Na2VSiO4(CO3) (P21/m) by r²SCAN+U shifted to the HSE06 gap => refractive index n along [010] at λ = 589 nm 1.69, refractive index n for 589 nm light polarised at 33° to the c axis 1.74, refractive index at 589 nm in a direction 35° from the a axis 1.76
SnS (P3m1) by r²SCAN+rVV10 shifted to the HSE06 gap => refractive index at 589 nm (E ⊥ c) 3.37, real part of the refractive index for E ∥ c at 589 nm 3.43 [measured: SnS (orthorhombic): refractive index = 3.6 (single crystal, infrared, extrapolated to zero wavelength, excluding lattice and free-carrier parts, infrared reflection)]
triclinic C17H26N2O9 (P1) by r²SCAN+rVV10 shifted to the HSE06 gap => refractive index n for 589 nm light polarised at 42° to the c axis 1.56, index of refraction at 44° to the b-axis for a wavelength of 589 nm 1.59, refractive index at 589 nm in a direction 23° from the a axis 1.63
orthorhombic ordered K0.5Li0.5Br (Cmcm) by r²SCAN+rVV10 shifted to the HSE06 gap => n_a(589 nm) 1.69, refractive index n along [010] at λ = 589 nm 1.69, real part of the refractive index for E ∥ c at 589 nm 1.68
monoclinic ScZnF5 (C2/c) by r²SCAN shifted to the HSE06 gap => real part of the refractive index for E ∥ c at 589 nm 1.46, refractive index at 589 nm normal to the bc plane 1.50, refractive index n along [010] at λ = 589 nm 1.50
monoclinic TiAs2O7 (P21/c) by r²SCAN shifted to the HSE06 gap => refractive index n along [010] at λ = 589 nm 1.88, principal refractive index at 589 nm (axis nearly normal to the ab plane) 1.89, refractive index at 589 nm in a direction 6° from the a axis 1.93
triclinic C7H9N3O4 (P-1) by r²SCAN+rVV10 shifted to the HSE06 gap => refractive index at 589 nm in a direction 24° from the a axis 1.53, index of refraction at 27° to the b-axis for a wavelength of 589 nm 1.91, refractive index n for 589 nm light polarised at 17° to the c axis 2.47
tetragonal Cu2Sr5O8 (I4/mmm) by r²SCAN shifted to the HSE06 gap => refractive index at 589 nm (E ⊥ c) 2.41, real part of the refractive index for E ∥ c at 589 nm 1.89
orthorhombic Cs2CuC2O6 (Fdd2) by r²SCAN shifted to the HSE06 gap => n_a(589 nm) 1.60, refractive index n along [010] at λ = 589 nm 1.77, real part of the refractive index for E ∥ c at 589 nm 1.64
CH3Br (Cmc21) by r²SCAN+rVV10 shifted to the HSE06 gap => n_a(589 nm) 1.60, refractive index n along [010] at λ = 589 nm 1.72, real part of the refractive index for E ∥ c at 589 nm 1.73
monoclinic Be2Ba3O5 (P21/c) by r²SCAN shifted to the HSE06 gap => refractive index at 589 nm in a direction 38° from the a axis 1.84, refractive index n along [010] at λ = 589 nm 1.84, refractive index n for 589 nm light polarised at 49° to the c axis 1.85
K2PtTeS (Imm2) by r²SCAN+rVV10 shifted to the HSE06 gap => n_a(589 nm) 3.14, refractive index n along [010] at λ = 589 nm 2.12, real part of the refractive index for E ∥ c at 589 nm 2.68
monoclinic Ga2Na2SeS2 (C2/m) by r²SCAN shifted to the HSE06 gap => refractive index n for 589 nm light polarised at 36° to the c axis 2.40, refractive index at 589 nm in a direction 51° from the a axis 2.47, refractive index n along [010] at λ = 589 nm 2.47
CuCo2F9 (C2) by r²SCAN+U shifted to the HSE06 gap => refractive index n for 589 nm light polarised at 36° to the c axis 1.86, index of refraction at 3° to the b-axis for a wavelength of 589 nm 1.89, refractive index at 589 nm in a direction 37° from the a axis 1.89
GeSb4Te6S (P-3m1) by r²SCAN+rVV10 shifted to the HSE06 gap => refractive index at 589 nm (E ⊥ c) 5.07, real part of the refractive index for E ∥ c at 589 nm 6.83
GdFeO3-type MnBiO3 by r²SCAN+U shifted to the HSE06 gap => n_a(589 nm) 3.18, refractive index n along [010] at λ = 589 nm 2.90, real part of the refractive index for E ∥ c at 589 nm 2.99
monoclinic V2NpRbO8 (C2/m) by r²SCAN shifted to the HSE06 gap => refractive index n for 589 nm light polarised at 46° to the c axis 1.90, refractive index n along [010] at λ = 589 nm 1.92, refractive index at 589 nm in a direction 42° from the a axis 1.93
monoclinic C15H16N2O6 (P21) by r²SCAN+rVV10 shifted to the HSE06 gap => refractive index at 589 nm in a direction 35° from the a axis 1.60, refractive index n along [010] at λ = 589 nm 1.71, refractive index n for 589 nm light polarised at 38° to the c axis 1.75
Li2PaS3 (C2/m) by r²SCAN shifted to the HSE06 gap => refractive index n for 589 nm light polarised at 39° to the c axis 2.33, refractive index n along [010] at λ = 589 nm 2.52, refractive index at 589 nm in a direction 19° from the a axis 2.57
monoclinic Ta3GdO9 (C2/m) by r²SCAN shifted to the HSE06 gap => refractive index at 589 nm in a direction 47° from the a axis 2.18, refractive index n for 589 nm light polarised at 43° to the c axis 2.25, refractive index n along [010] at λ = 589 nm 2.30
triclinic C7H13InO2 (P-1) by r²SCAN+rVV10 shifted to the HSE06 gap => refractive index at 589 nm in a direction 17° from the a axis 1.65, refractive index n for 589 nm light polarised at 31° to the c axis 1.68, index of refraction at 15° to the b-axis for a wavelength of 589 nm 1.83
triclinic Zr2Te4O11Cl2 (P-1) by r²SCAN+rVV10 shifted to the HSE06 gap => index of refraction at 27° to the b-axis for a wavelength of 589 nm 2.02, refractive index at 589 nm in a direction 41° from the a axis 2.15, refractive index at 589 nm in a direction 53° from the a axis 2.23
monoclinic ErHo2Li3Se6 (C2/m) by r²SCAN shifted to the HSE06 gap => RI (λ = 589 nm, ⊥ ab plane) 2.53, refractive index n along [010] at λ = 589 nm 2.68, n_a(589 nm) 2.68
monoclinic C6H3FeN2O5 (C2/c) by r²SCAN+rVV10 shifted to the HSE06 gap => refractive index at 589 nm in a direction 36° from the a axis 1.82, refractive index n along [010] at λ = 589 nm 1.96, refractive index n for 589 nm light polarised at 37° to the c axis 2.10